[DFT-r2SCAN] hexagonal Sn6Nb6Y [P6/mmm]: spin polarization of the current (negative for minority spin) = 0.0 %, smallest principal plasma frequency = 1.89 eV, highest Drude plasma frequency along any direction = 2.30 eV, product of bulk resistivity and electron mean free path = 51.6 10⁻¹⁶ Ω m², (ρλ)_min (best transport axis) = 46.5 10⁻¹⁶ Ω m², ρλ along the worst axis = 65.8 10⁻¹⁶ Ω m²
[vdW-DF-cx] Li(NH3)Cl [Cmc21]: formation enthalpy = -0.89 eV/atom [measured: Li(NH3)Cl (phase not stated): formation enthalpy -121.1 kcal/mol (single crystal)]